| crystal | symmetry | case | functional | remark | result | experiment |
|---|---|---|---|---|---|---|
| half-Heusler MgAuSn | - | +2.4% uniaxial strain along [110] | PW91 | - | average DOS within approximately ±0.2 eV of the Fermi level 0.346 states/eV per atom; average band velocity magnitude at E_F 9.707 10⁵ m/s | - |
| Sr₂MgReO₆ | Fm-3m | - | SCAN | doubtful: the smearing may have much effect on the result | average DOS within approximately ±0.2 eV of the Fermi level 0.492 states/eV per atom; maximum site-projected spin moment 0.000 Bohr magnetons | - |
| Ag₃Cu₃Al₂ | Pm | on the lattice of Ag3Cu3Sn2 | LDA | - | average DOS within approximately ±0.2 eV of the Fermi level 0.312 states/eV per atom | - |
| Pb₂TiNbO₆ | P4/mmm | - | PBE | - | average DOS within approximately ±0.2 eV of the Fermi level 0.254 states/eV per atom | - |
| ZrVN₂ | R-3m | - | PBEsol | - | average DOS within approximately ±0.2 eV of the Fermi level 0.481 states/eV per atom; average band velocity magnitude at E_F 4.531 10⁵ m/s | - |
| SiTa | I-4m2 | - | PBE | - | average DOS within approximately ±0.2 eV of the Fermi level 0.501 states/eV per atom; average band velocity magnitude at E_F 6.443 10⁵ m/s | - |
| PtSi (platinum monosilicide) | P6₃mc | - | r2SCAN | - | average DOS within approximately ±0.2 eV of the Fermi level 0.309 states/eV per atom; average band velocity magnitude at E_F 9.772 10⁵ m/s; structural energy difference relative to the Pnma form 274.4 meV atom⁻¹ | - |
| TiMoCo₆ | P-6m2 | -1.2% biaxial strain in the (0001) plane | r2SCAN | - | average DOS within approximately ±0.2 eV of the Fermi level 0.765 states/eV per atom; E_strained − E_unstrained 5.618 meV atom⁻¹; average of the two in-plane principal stresses (tension taken as positive) -7.143 GPa | - |
| hcp Al | P63/mmc | - | PBE | - | average DOS within approximately ±0.2 eV of the Fermi level 0.426 states/eV per atom; average band velocity magnitude at E_F 14.68 10⁵ m/s | - |
| ZrSnTe₄ | P-3m1 | -0.5% biaxial strain in the (0001) plane | r²SCAN+D3(BJ) | - | average DOS within approximately ±0.2 eV of the Fermi level 0.251 states/eV per atom; E_strained − E_unstrained 0.429 meV atom⁻¹; average of the two in-plane principal stresses (tension taken as positive) -0.429 GPa | - |
| LaZrBr₂ | - | nanosheet, +3.6% biaxial strain in its plane | LDA | - | average DOS within approximately ±0.2 eV of the Fermi level 1.264 states/eV per atom | - |
| WTaSTe₃ | P3m1 | at 4 GPa | r²SCAN+rVV10 | - | average DOS within approximately ±0.2 eV of the Fermi level 0.796 states/eV per atom | - |
| awaruite (Ni₃Fe) | - | - | PBE | - | average DOS within approximately ±0.2 eV of the Fermi level 0.731 states/eV per atom; spin polarization near the Fermi level -57.71 %; maximum site-projected spin moment 2.826 Bohr magnetons | ordered moment 2.97 μB (Cu3Au type (L1_2), for Fe, 298 K, neutron diffraction and magnetization) |
| Ru2Cu | Fm-3m | on the lattice of Al2Cu | PBEsol | - | average DOS within approximately ±0.2 eV of the Fermi level 1.657 states/eV per atom; average band velocity magnitude at E_F 3.240 10⁵ m/s | - |
| Hf₄CN₃ | Cmmm | +1% biaxial strain in the (001) plane | LDA | - | average DOS within approximately ±0.2 eV of the Fermi level 0.276 states/eV per atom | - |
| Mn₂Fe₂PdNi₃ | Pmmm | +1.5% uniaxial strain along [010] | AM05 | - | average DOS within approximately ±0.2 eV of the Fermi level 1.077 states/eV per atom; spin polarization near the Fermi level -50.28 %; maximum site-projected spin moment 3.250 Bohr magnetons | - |
| PdAu₂In | P3m1 | at 8 GPa | r2SCAN | - | average DOS within approximately ±0.2 eV of the Fermi level 0.325 states/eV per atom; average band velocity magnitude at E_F 8.271 10⁵ m/s | - |
| ordered Cd₀.₂Zn₀.₈Se₀.₂Te₀.₈ | R-3m | - | PBEsol | doubtful | average DOS within approximately ±0.2 eV of the Fermi level 0.361 states/eV per atom | - |
| ordered W₀.₅Mo₀.₅Ge₀.₅Si₁.₅ | Amm2 | -2.25% uniaxial strain along [010] | LDA | doubtful | average DOS within approximately ±0.2 eV of the Fermi level 0.125 states/eV per atom | - |
| TiMoH | Cm | -2% uniaxial strain along [001] | PBE | - | average DOS within approximately ±0.2 eV of the Fermi level 0.715 states/eV per atom; average band velocity magnitude at E_F 3.592 10⁵ m/s | - |
| In2AsSb | P-4m2 | - | PBEsol | - | average DOS within approximately ±0.2 eV of the Fermi level 0.409 states/eV per atom | - |
| Sn5Ge3 | P-43m | +1.2% biaxial strain in the (001) plane | PBEsol | - | average DOS within approximately ±0.2 eV of the Fermi level 0.071 states/eV per atom; E_strained − E_unstrained 1.915 meV atom⁻¹; average of the two in-plane principal stresses (tension taken as positive) 0.885 GPa | - |
| FeCoPdNi | Pmmm | +3% biaxial strain in the (100) plane, other dimensions held | r2SCAN | - | average DOS within approximately ±0.2 eV of the Fermi level 0.493 states/eV per atom; spin polarization near the Fermi level -42.95 %; maximum site-projected spin moment 3.184 Bohr magnetons | - |
| CaZrPd₂Pb | Cmmm | at 2 GPa | rSCAN | - | average DOS within approximately ±0.2 eV of the Fermi level 0.476 states/eV per atom | - |
| Ti₂NbTa₂C₅ | R3m | -2% uniaxial strain along [1-100] | PBEsol | - | average DOS within approximately ±0.2 eV of the Fermi level 0.297 states/eV per atom; E_strained − E_unstrained 6.762 meV atom⁻¹; axial stress under uniaxial loading (tensile positive) -10.34 GPa | - |
| 2H-TaS2 | P63/mmc | - | vdW-DF-cx | - | average DOS within approximately ±0.2 eV of the Fermi level 0.745 states/eV per atom | - |
| ordered W₀.₅Mo₀.₅GeSi | Cmmm | +1.5% shear strain between [100] and [010] | LDA | - | average DOS within approximately ±0.2 eV of the Fermi level 0.180 states/eV per atom | - |
| PtSeTe | P3m1 | +1.2% uniaxial strain along [11-20] | PBEsol | - | average DOS within approximately ±0.2 eV of the Fermi level 0.332 states/eV per atom; E_strained − E_unstrained 1.165 meV atom⁻¹; axial stress under uniaxial loading (tensile positive) 1.488 GPa | - |
| ZrWN₂ | R-3m | - | r2SCAN | - | average DOS within approximately ±0.2 eV of the Fermi level 0.449 states/eV per atom; average band velocity magnitude at E_F 6.213 10⁵ m/s | - |
| Zr₃V₂CN₄ | R-3m | - | LDA | - | average DOS within approximately ±0.2 eV of the Fermi level 0.467 states/eV per atom | - |
| MoRu3 | P63/mmc | - | PBE | doubtful | average DOS within approximately ±0.2 eV of the Fermi level 1.018 states/eV per atom | - |
| Pb2CuIn | P4/mmm | - | LDA | - | average DOS within approximately ±0.2 eV of the Fermi level 0.398 states/eV per atom; average band velocity magnitude at E_F 10.03 10⁵ m/s | - |